Simulation summary

We ran r2SCAN on Co4KO8 [I4/m] and found that its K0 is 186 GPa.
We ran r2SCAN on IrW3C2 [P-6m2] and found that its K0 is 374 GPa.
When NiCoSi4 [P4/mmm] is calculated with r2SCAN, the K0 is 189 GPa.
We ran r²SCAN+U on CuLuO3 [P212121] and found that its K0 is 162 GPa.
When In2CdGeAs4 [I-4] is calculated with r²SCAN+rVV10, the K0 is 61 GPa.
We ran PBEsol on Th2MnN3 [Immm] and found that its K0 is 214 GPa.
We ran r2SCAN on Mn2NbAl [Fm-3m] and found that its K0 is 103 GPa.
When Al6Fe4MnCd4S20 [R-3m] is calculated with r2SCAN, the K0 is 83 GPa.